r2SCAN predicts that CuPt-ordered Ga0.5Al0.5As has a volume per atom of 22.8 Å3/atom.

HSE06 predicts that Nd2Ga2Te (#166) (remark: 4f levels left out) has a calculated band-gap energy of 0.00 eV.

r²SCAN+rVV10 predicts that Pb2ZnO2Cl2 (C2/m) has a volume per atom of 19.7 Å3/atom.

a search for surface states (r²SCAN) gives ZnHfN2 (#156) a calculated extent of unoccupied surface states into the band gap of 0.24 eV, a calculated energy by which filled surface states extend into the bandgap of 0.00 eV and a calculated portion of the bandgap spanned by surface states of 0.24 eV.

r2SCAN gives Pt2Bi3Sb (#4) a net spin moment of 0.00 μ_B/atom.

r2SCAN gives Pd8Bi2Sb (#12) a volume per atom of 17.5 Å3/atom.

r2SCAN gives Zr3Cu4Ge4 (Immm) a volume per atom of 15.7 Å3/atom.

r2SCAN gives magnesium sesquicarbide (#12) (anion: C) a reaction energy for hydrolysis to CH4 of -3.78 eV per H₂O.

PBEsol gives Nb6RuPd (#200) a compression modulus of 214 GPa.

r²SCAN+rVV10 predicts that Hg7In32WSe24 (#1) has a calculated band-gap energy of 0.00 eV.

r²SCAN+rVV10 gives LaAsO3 (#14) a CB to CB+1 separation ΔE at the CBM k-point of 0.19 eV, a closest approach in energy of the top valence band to the next lower band around the VBM of 0.00 eV, a minimum eigenvalue of the hole effective-mass tensor of 1.36 m₀, a largest principal effective mass of holes of 7.91 m₀, a splitting between the spin-up and spin-down valence band maxima of 0.00 eV and a vertical energy spacing from the valence band edge to the next band below of 0.01 eV.

PBEsol gives ZrMoN (P4/nmm) an E_form of -1.26 eV per atom.

DD-RSH-CAM with spin-orbit coupling predicts that SrLaCuS3 (#63) has a calculated lowest direct band-to-band transition energy minus band gap in DD-RSH-CAM of 0.28 eV.

r2SCAN predicts that a neutral Hf vacancy in HfRh6Al5 (Cmmm) (Hf-rich) has a defect formation energy of 2.20 eV.

r2SCAN gives Hf5TiN5 (#12) a compression modulus of 247 GPa.

r²SCAN+rVV10 gives a neutral Cu vacancy in Tb8Cu3Te16 (P1) (Cu-rich) a defect formation energy of -0.26 eV.

HSE06 gives stannite Cu2CdSiTe4 (#121) a calculated minimum direct band gap of 1.32 eV and a calculated E_gap with SO coupling of 1.06 eV.

r²SCAN+rVV10 predicts that plutonium triiodide (#63) (remark: the magnetic order is undecided) has a largest atomic magnetic moment of 4.93 μB and a μ_0M_s of 0.39 T.

r²SCAN+rVV10 gives CuMgInTe3 (#20) a crystal density of 5.22 g/cc, an E_hull (compound itself excluded from the hull) of 17 meV atom⁻¹ and an E_coh per atom of 3.22 eV per atom.

r2SCAN predicts that Sc3AlO6 (#148) has a net spin moment of 0.00 μ_B/atom.

r²SCAN+D4 gives tetraarsenic tetraselenide (#14) a net spin moment of 0.00 μ_B/atom.

r2SCAN predicts that CaNi2Al (Pmma) has a compression modulus of 70 GPa.

r²SCAN0 gives Hf7Sn8TaF48 (I4/mmm) an E_form of -3.39 eV per atom.

RPBE gives the La3Pd4Sb4(107) surface (#71) an adsorption energy of intact H2O (RPBE) of -0.58 eV.